- SnGeTe2, sheet, +2% biaxial strain in its plane: GLLB-SC reciprocal of the direction-averaged inverse hole effective mass 0.151 m0